Calculated properties

At the r2SCAN level, VMn4Co10Ga5 [R-3m] shows a mean atomic volume of 11.6 Å³/atom.

At the HSE06 level, rhombohedral CeRbSeTe [R3m, rhombohedral] shows a calculated band-gap energy of 2.41 eV.

According to r2SCAN with spin–orbit coupling, tetragonal magnesium indium aluminum oxide (MgInAlO4) [P4122, tetragonal] has a spin splitting of the valence band of 1 meV and a conduction-electron spin splitting of 0.00 meV.

According to r2SCAN, Ca5PdPt2 [I4/mcm] has a mean atomic volume of 25.8 Å³/atom.

At the r2SCAN level, orthorhombic CaLaPtAu intermetallic [Amm2, orthorhombic] shows a mean atomic volume of 25.2 Å³/atom.

According to r2SCAN+rVV10 shifted to the HSE06 gap, monoclinic C6H16Cu2F4N2O6P2 [P21/c, monoclinic] has a refractive index (589 nm, 45° from c) of 1.52, an index of refraction at 589 nm along a principal axis tilted 34° from a of 1.54 and a b-axis refractive index at 589 nm of 1.55.

According to r2SCAN+U, SrEuNiO2Br2 [I4mm] has an elastic modulus c11 of 137 GPa, an elastic modulus c12 of 59.3 GPa, an elastic modulus c13 of 21.9 GPa, an elastic modulus c33 of 22.4 GPa, an elastic modulus c44 of 24.1 GPa and an elastic modulus c66 of 64.3 GPa.

At the r2SCAN level, tetragonal BNRuY [P4/nmm, tetragonal] shows an electric field gradient Vzz at B of -1.12 ×10²¹ V/m², an EFG asymmetry (B) of 0.00, a B quadrupolar coupling constant CQ (absolute value) of 1.10 MHz, a B NQR frequency ν_NQR (highest line) of 0.549 MHz, an electric field gradient Vzz at N of -0.67 ×10²¹ V/m² and an EFG asymmetry (N) of 0.00.